Simulation summary

r2SCAN+rVV10 gives ZnMg2P2 [#156] a formation energy per atom of -0.63 eV per atom.